Calculated properties

Q: What does DFT (r2SCAN) give for the InAg₂Mg(111) surface (Fm3̄m) (outermost layer Ag, subsurface Mg)?
A: The vacuum work function is 3.92 eV.

Task: estimate the DFT (r2SCAN) result for the Zn₄RhSc(111) surface (F4̄3m) (outermost layer 3 Zn, subsurface Rh).
Answer: vacuum work function 4.35 eV

Q: What does DFT (r2SCAN) give for the Hf₆C₅N(131) surface (C2/m) (outermost layer Hf₆C₅N, subsurface Hf₆C₅N)?
A: The vacuum work function is 3.54 eV.

Task: estimate the DFT (r2SCAN) result for the Cr₂P(0001) surface (P6̄2m) (outermost layer Cr₃P, subsurface Cr₃P₂).
Answer: vacuum work function 3.67 eV